Calculated properties

Crystal  System  Theory  Remark  Result
O vacancy near the monoclinic-HfO₂(001)/amorphous-SiO₂ interface  0.2 Å into the monoclinic HfO2 from interface 1, total charge 0, reaction: the O vacancy + H2 → 2 H on its cations  r²SCAN + harmonic transition-state theory  one path at one site in one model; only H's modes are counted; no tunnelling; not checked against measurements  forward H/D kinetic isotope effect at 125 °C 1.7; forward H/D kinetic isotope effect at 400 °C 1.9; hydrogen/deuterium rate ratio of the back reaction at 125 °C 1.8; hydrogen/deuterium rate ratio of the back reaction at 400 °C 1.6
V_O defect in the interface region of a-HfO₂ on a-InGa₃Zn₂O₈  1.7 Å into the amorphous InGa3Zn2O8 from interface 2, total charge +1, reaction: H in the O vacancy → the vacancy + H on a nearby anion  r²SCAN + harmonic transition-state theory  one path at one site in one model; only H's modes are counted; no tunnelling; not checked against measurements  forward H/D kinetic isotope effect at 125 °C 1.7; forward H/D kinetic isotope effect at 400 °C 1.5; hydrogen/deuterium rate ratio of the back reaction at 125 °C 4.7; hydrogen/deuterium rate ratio of the back reaction at 400 °C 2.5
a Si dangling bond (backed by two Ge and one Si) near the interface of HfO2/SiO2 on Si0.75Ge0.25(001) strained to Si  0.6 Å into the Si0.75Ge0.25 from interface 4, the lower (001) face of Si0.75Ge0.25 against SiO2, total charge +1, reaction: Si-H + H in a bond of the channel → bare Si + H2  r²SCAN + harmonic transition-state theory  one path at one site in one model; a lower spin state wasn't relaxed; only H's modes are counted; no tunnelling; the same calculation in HSE06 missed its lab check  forward H/D kinetic isotope effect at 125 °C 2.2; forward H/D kinetic isotope effect at 400 °C 1.7; hydrogen/deuterium rate ratio of the back reaction at 125 °C 2.5; hydrogen/deuterium rate ratio of the back reaction at 400 °C 2.2
near-interfacial nitrogen vacancy in the SiO₂/GaN(11̄00) system  0.5 Å into the GaN from interface 1, total charge +2, reaction: H in the N vacancy → the vacancy + H on a nearby anion  r²SCAN + harmonic transition-state theory  one path at one site in one model; only H's modes are counted; no tunnelling; not checked against measurements  forward H/D kinetic isotope effect at 125 °C 1.2; forward H/D kinetic isotope effect at 400 °C 1.3; hydrogen/deuterium rate ratio of the back reaction at 125 °C 4.4; hydrogen/deuterium rate ratio of the back reaction at 400 °C 2.5
a regular O atom near the interface of amorphous Al2O3 on amorphous InGaZn4O7  1.0 Å into the amorphous InGaZn4O7 from interface 1, total charge +1, reaction: among the atoms of O-H, a step that breaks Zn-O and O-H and forms In-O and O-H  r²SCAN + harmonic transition-state theory  one path at one site in one model; a more direct path may be much lower; only H's modes are counted; no tunnelling; not checked against measurements  forward H/D kinetic isotope effect at 125 °C 3.8; forward H/D kinetic isotope effect at 400 °C 2.3
N DB with two Si back bonds near the Si₃N₄/GaN interfaces on the polar faces  2.7 Å into the amorphous Si3N4 from interface 1, the Ga face, (0001), of GaN against Si3N4, total charge 0, reaction: N• + H2 → N-H + H  r²SCAN + harmonic transition-state theory  one path at one site in one model; the released atom ends up bonded, not free; only H's modes are counted; no tunnelling; not checked against measurements  forward H/D kinetic isotope effect at 125 °C 3.1; forward H/D kinetic isotope effect at 400 °C 2.4; hydrogen/deuterium rate ratio of the back reaction at 125 °C 6.1; hydrogen/deuterium rate ratio of the back reaction at 400 °C 3.2
C DB (C3≡C•, central C on a top-layer Si site) near the SiO₂/4H-SiC interface (polar faces, model 4)  0.9 Å into the 4H-SiC from interface 1, the Si face, (0001), of 4H-SiC against SiO2, total charge 0, reaction: C-H → bare C + H in a nearby bond  r²SCAN + harmonic transition-state theory  one path at one site in one model; only H's modes are counted; no tunnelling; the same calculation in HSE06 missed its lab check  forward H/D kinetic isotope effect at 125 °C 2.6; forward H/D kinetic isotope effect at 400 °C 1.9
missing O atom near the interface of amorphous SiO₂ with amorphous InGaZnO₄, atomistic model 2  6.4 Å into the amorphous InGaZnO4 from interface 2, total charge +1, reaction: H in the O vacancy → the vacancy + H on a nearby anion  r²SCAN + harmonic transition-state theory  one path at one site in one model; only H's modes are counted; no tunnelling; not checked against measurements  forward H/D kinetic isotope effect at 125 °C 1.5; forward H/D kinetic isotope effect at 400 °C 1.4; hydrogen/deuterium rate ratio of the back reaction at 125 °C 4.2; hydrogen/deuterium rate ratio of the back reaction at 400 °C 2.4
V_O defect in the interface region of a-Al₂O₃ on a-InGaZnO₄  2.0 Å into the amorphous Al2O3 from interface 1, total charge +1, reaction: H in the O vacancy → the vacancy + H on a nearby anion  r²SCAN + harmonic transition-state theory  one path at one site in one model; only H's modes are counted; no tunnelling; not checked against measurements  forward H/D kinetic isotope effect at 125 °C 2.1; forward H/D kinetic isotope effect at 400 °C 1.7
Si dangling bond (backed by two O and one Ge) near the interface of SiO2 on Ge(001)  1.1 Å into the amorphous SiO2 from interface 2, total charge 0, reaction: Si• + HF → Si-F + H  r²SCAN + harmonic transition-state theory  one path at one site in one model; the released atom ends up bonded, not free; only H's modes are counted, with one too many at the saddle; no tunnelling; not checked against measurements  forward H/D kinetic isotope effect at 125 °C 1.8; forward H/D kinetic isotope effect at 400 °C 1.4
Si_3≡Si• centre near the interface of SiO₂ on Si₀.₇₅Ge₀.₂₅(001) strained to Si  0.8 Å into the Si0.75Ge0.25 from interface 2, total charge 0, reaction: Si• + NH3 → Si-NH2 + H  r²SCAN + harmonic transition-state theory  one path at one site in one model; the bonds that change differ from those named; the released atom ends up bonded, not free; only H's modes are counted; no tunnelling; not checked against measurements  forward H/D kinetic isotope effect at 125 °C 7.4; forward H/D kinetic isotope effect at 400 °C 3.1
a Si dangling bond (backed by two Si and one O) near the interface of Al2O3 on Si(001)  0.6 Å into the Si from interface 1, the upper (001) face of Si against Al2O3, total charge 0, reaction: Si• + HF → Si-F + H  r²SCAN + harmonic transition-state theory  one path at one site in one model; a route with other bond changes is lower; the released atom ends up bonded, not free; only H's modes are counted; no tunnelling; not checked against measurements  forward H/D kinetic isotope effect at 125 °C 4.9; forward H/D kinetic isotope effect at 400 °C 2.5; hydrogen/deuterium rate ratio of the back reaction at 125 °C 2.6; hydrogen/deuterium rate ratio of the back reaction at 400 °C 1.8